At the r2SCAN level, an O atom (bonded to 1 In, 2 Ga and 1 Zn; 3.07 Å from the defect) at interstitial H (charge -1; as H on metal; nearest metals Zn at 1.7 Å, In at 1.8 Å, Ga at 2.9 Å, Zn at 3.0 Å and In at 3.2 Å) in amorphous-phase InGaZnO4 (remark: such values missed their lab check; a learned potential made the glass; usually not the lowest form at this charge; includes a lasting rearrangement of the glass) shows a ¹⁷O quadrupolar coupling constant C_Q of -2.44 MHz and an asymmetry η_Q of the quadrupole coupling tensor of 0.63.